DFT-LDA predicts that Zn$_{0.67}$Mg$_{0.33}$O, layered hexagonal, buckling suppressed by constraint, Sr dopant on 8.33% of cation sites (stress-free, one quasi-random Zn28Mg16Sr4O48 cell) (remark: not checked against measurements) has an energy above the wurtzite phase of 66.4 meV per formula unit.

ωB97M-V/SMD//B3LYP-D4 predicts that the first transition state in the aqueous cleavage of the Al-O bond of Al(OH)F(H2O)-OAl(OH)2(H2O) (a cluster model of Al2O3) by HF2⁻ (3 further explicit waters, etchant at 1 mol/L, a path on which the metal first binds the new group; at this point: Al-F forms and H transfer) has a bond order (Wiberg) of the Al–O linkage to the departing fragment of 0.41, a net atomic charge of the aluminum centre from intrinsic atomic orbitals of 1.50 e, an IAO charge q(O) of the leaving atom of -0.90 e and a Wiberg bond order (WBO) of the forming aluminum–fluorine bond of 0.12.

HSE06 hybrid DFT gives P$_{\mathrm{Ge}}$ in α-quartz germanium oxide (in its lowest form at each charge) (remark: not checked against measurements) a hydrostatic strain-induced shift in formation energy for charge state q = +1 at ΔV/V = -1.5%, with E$_{F}$ at the valence band maximum of -41 meV, a hydrostatic strain-induced shift in formation energy for charge state q = +1 at ΔV/V = +1.5%, with E$_{F}$ at the valence band maximum of 42 meV, a change in defect formation energy at -2% biaxial strain in the (001) plane for charge state +1, with the Fermi level at the VBM of -60 meV, a change in defect formation energy at +2% biaxial strain in the (001) plane for charge state +1, with the Fermi level at the VBM of 88 meV, a formation energy at -1% strain under [100] uniaxial stress relative to the unstrained crystal, charge state +1, energetically most favourable orientation, Fermi level at the valence band maximum of -22 meV and a formation energy at +1% strain under [100] uniaxial stress relative to the unstrained crystal, charge state +1, energetically most favourable orientation, Fermi level at the valence band maximum of 2 meV.

r2SCAN meta-GGA gives an O atom (bonded to 2 In and 2 Ga; to 3 In and 1 Ga without the defect; 3.42 Å from the defect) at an O vacancy (charge 0; the missing O was bonded to 3 In and 1 Ga; nearest metals In at 1.7 Å, In at 2.0 Å, Ga at 2.2 Å, In at 2.7 Å and Ga at 3.3 Å) in amorphous In-Ga oxide (In:Ga = 2:1) (remark: such values missed their lab check; a learned potential made the glass; includes a lasting rearrangement of the glass) a C_Q(¹⁷O) of -2.09 MHz and an EFG asymmetry parameter η of 0.19.